Computed values

At the PBEsol ΔSCF on r2SCAN+rVV10 geometries level, a surface Al atom (bonded to 6 Ni and 3 Al, and to O of the adsorbate; 0.1 Å above the adsorbate-free surface's top heavy atom) beside reacted W(CO)6 (split into C5O5W (on Al and Ni) and CO (on Ni)) on clean NiAl(110) slab (coverage = 1.08/nm2) (remark: its lab check passed, but had no case like this; its calibration, in a metal, may not carry over; other products may be lower) shows a BE(Al 2p3/2) relative to the Fermi edge with single-line experimental calibration of 72.93 eV. At the PBEsol (partly with r2SCAN force constants) + T-matrix and Boltzmann transport level, interstitial P in BN (F-43m) (charge +3, no free-carrier scattering, 1e20 defects/cm³) (remark: the same calculation in r2SCAN missed its lab check on dopants that give free carriers; the defect's scattering is probably a little low; from a small supercell, whose images affect the defect strongly) shows a lattice thermal conductivity reduction at 300 K of 65 % and a defect-induced thermal resistivity at 300 K of 2.1 m K/kW. At the harmonic transition-state theory on RPBE//rev-vdW-DF2 level, splitting of chemisorbed SiHBr into adsorbed SiH and a bromine adatom on Si-terminated WSi2(112) with the tetragonal structure shows a base-10 logarithm of the per-site reverse rate constant in s⁻¹ at 300 °C and unit coverages of 7.8. At the DFT-r2SCAN level, oxygen vacancy in amorphous mixed In–Zn oxide, metal ratio In:Zn = 2:1 (site-averaged, Fermi level at the conduction band minimum (n-type limit), ½O2 reference) (remark: a learned potential made the glass; not checked against measurements) shows a ΔEf (charge +2) of 1.89 eV.